[r²SCAN] TiNbPt8 (P-3m1): volume = 15.4 Å³ per atom
[r2SCAN+rVV10] SrLaSe3 (P21/c): volume = 27.7 Å³ per atom
[r²SCAN] GaAlSiO5 (P-1): formation energy = -2.81 eV per atom
[r²SCAN] Ca2LaMg4Ge4 (001) (#71): surface energy = 0.80 J/m²
[r2SCAN+rVV10] TbScBr2Cl4 (#102): formation energy = -2.38 eV per atom
[GGA-PBE] Y2Co3Ru2B4 (#69): density = 7.27 g/cm³, energy above competing phases = 41 meV/atom, cohesive energy = 6.11 eV/atom, states at Fermi level = 0.53 per eV per atom
[an optimally tuned hybrid (PBE-based)] Cd4BeTe5 (#44): tuned share of exact exchange at short range = 34.1 %, spread of the Wannier function that it's tuned on = 3.54 Å²
[r2SCAN+rVV10] MgSb2Se4 (#227): density = 4.95 g/cm³, energy above competing phases = 94 meV/atom, cohesive energy = 3.13 eV/atom
[PBEsol energies in the five-frequency model] Sb dissolved in Cu at 380°C under −1.5 GPa (remark: positive pressure is hydrostatic tension): activation energy of the solute's diffusion = 1.80 eV
[r²SCAN] LiHg3 (#194): magnetic moment = 0.00 μB per atom
[RPBE] Rh(111)-supported Pd layer: d-band centre = -2.14 eV, lowest exchange energy with the second layer = 0.57 eV, height of OH above the scaling line = 0.09 eV
[r²SCAN] BaMg2Si2 (#139): density = 3.37 g/cm³, energy above competing phases = -9 meV/atom, cohesive energy = 3.36 eV/atom, states at Fermi level = 0.15 per eV per atom
[r2SCAN+rVV10] SrAuSb (#194): formation energy = -1.00 eV per atom
[HSE06] KH3F4 (#167): calculated band gap = 10.13 eV
[r2SCAN+rVV10] LiAsF6 (P42/m): density = 3.36 g/cm³, energy above competing phases = 38 meV/atom, cohesive energy = 3.84 eV/atom
[our DFT code (r2SCAN)] WSe2, doped with 10^19.85 cm⁻³ Ta, grown at 600 °C with anion share 0.15: log10 of the holes per cm³ = 19.85, supersaturation = -0.293 eV
[vdW-DF3-opt2] Ba2AuI2 (#166): magnetic moment = 0.00 μB per atom
[r²SCAN] ThIrSn (#189): volume = 22.7 Å³ per atom
[VASP (RPBE)] Rh3Ag/Ir/Ru(0001) (ε = +2%): d-band centre = -1.54 eV, lowest exchange energy with the second layer = 0.35 eV, height of OH above the scaling line = 0.08 eV, overpotential of oxygen reduction = 1.32 V
[r²SCAN] Sc2Ir2Al (#15): magnetic moment = 0.00 μB per atom
[r2SCAN+rVV10] Ce2H(NH2)N2 (#6): density = 5.66 g/cm³, energy above competing phases = 34 meV/atom, cohesive energy = 4.79 eV/atom
[HSE (33% exact exchange) with charged-cell correction] ZnO doped to 10^19 cm⁻³ with lithium, grown at 1300 °C in 10^0 bar of hydrogen with the anion chemical potential a fraction 1 of the way from the anion-poor to the anion-rich limit, and subsequently annealed at 1100 °C (remark: hydrogen from H2 or its compound with the anion, whichever gives it the lower chemical potential): acceptor level = 0.499 eV
[GGA-PBEsol] RhZnSb (Pnma): formation energy = -0.21 eV per atom
[RPBE with the computational hydrogen electrode] Pt3Co-covered iridium (111) slab strained by +2%: overpotential of oxygen reduction = 0.891 V, overpotential of hydrogen evolution = 0.09 V